r2SCAN+rVV10 predicts that HgTe₂ (mercury telluride) (P3₂21, no. 154) has a volume of 32.2 Å³/atom. HSE06+D3 gives RbInIBr (Pnma) a volume of 38.8 Å³/atom.